Pd₃Fr₂Te₄ (Fmmm), (110) slab, 8.9 Å thick film
functional: MS0
remark: doubtful: it includes the strain energy of another functional's geometry
E_surf: 0.57 J/m2

NiRuY₂ (P4/mmm)
functional: r2SCAN
a-axis lattice constant: 3.400 angstrom
c-axis lattice parameter: 6.696 angstrom

SnSe5 (C2/m), sheet, 2 layers
functional: r2SCAN+D3(BJ)
CBM depth below vacuum: 5.17 eV

L12 Rh₃Nb, (111) slab, 6.7 Å thick film
functional: HSE06
mean density of states in a window of roughly ±0.2 eV centred on E_F: 0.723 states/eV per atom